Calculated properties

[HSE06-D3(BJ)//r²SCAN+rVV10] bare Ge(111), with adatoms and rest atoms (2×2), etch step SF4(g) → F (on 1 Ge) + SF3 (on 1 Ge) (SF4 breaking its S-F bond), 1.66 nm² cell (remark: its k-points omit Γ, so the gap may be too wide): calculated gap of the thin slab with its surface states (before the step) = 0.86 eV, highest occupied level of the slab (before the step, relative to vacuum) = -4.87 eV, lowest unoccupied level of the slab (before the step, relative to vacuum) = -4.01 eV, calculated gap of the thin slab with its surface states (at the transition state) = 0.87 eV, calculated gap of the thin slab with its surface states (with the products adsorbed) = 0.82 eV